{"compound": "Nb5Se4(110)/Li3NbO4(110) interface", "method": "r²SCAN+rVV10", "remark": "this method failed a lab check: work of separation", "W_sep [J m⁻²]": 0.594}
{"compound": "tetragonal BaTiO3(100)/Mg2NF(001) interface", "method": "r²SCAN+rVV10", "W_sep [J m⁻²]": 3.07, "closest atomic contact across the interface [Å]": 1.96, "interface dipole potential step ΔV [eV]": 1.64}
{"compound": "PtSn(10-10)/CaZrO3(010) interface, coincidence cell 2", "method": "r²SCAN+rVV10", "closest atomic contact across the interface [Å]": 2.14, "interface dipole potential step ΔV [eV]": 1.31}
{"compound": "F-43m InSb(100) on Pnma Ca2Ge(100), fit 2", "method": "r²SCAN+rVV10 with HSE06 band edges", "valence-band offset (InSb minus Ca2Ge) [eV]": -0.0463, "conduction-band offset (InSb minus Ca2Ge) [eV]": -0.652}
{"compound": "Al0.75Ga0.25As0.625P0.375/Al0.1875Ga0.8125As on GaAs0.625P0.375(001)", "method": "HSE06 + SOC", "conduction-band offset (Al0.1875Ga0.8125As minus Al0.75Ga0.25As0.625P0.375) [eV]": 0.165, "valence-band offset (Al0.75Ga0.25As0.625P0.375 minus Al0.1875Ga0.8125As) [eV]": -0.553, "calculated energy gap of Al0.75Ga0.25As0.625P0.375 [eV]": 2.00, "calculated energy gap of Al0.1875Ga0.8125As [eV]": 1.61}
{"compound": "Mg(10-11) on Sm2O2S(01-11)", "method": "r²SCAN+rVV10 with HSE06 band edges", "remark": "this method failed a lab check: a barrier's change between two metals on one substrate; 4f levels left out", "n-type Schottky barrier [eV]": 1.02, "p-type Schottky barrier [eV]": 2.92}
{"compound": "Fm-3m Au(100) on I41/amd ZrSiO4(110)", "method": "r²SCAN+rVV10 with HSE06 band edges", "remark": "this method failed a lab check: a barrier's change between two metals on one substrate", "n-type Schottky barrier [eV]": 1.99, "p-type Schottky barrier [eV]": 4.50}
{"compound": "MgBe2N2(10-11)/CuBSe2(110) stack, coincidence cell 2", "method": "r²SCAN+rVV10 with HSE06 band edges", "valence-band offset (MgBe2N2 minus CuBSe2) [eV]": 0.380, "conduction-band offset (MgBe2N2 minus CuBSe2) [eV]": 3.46}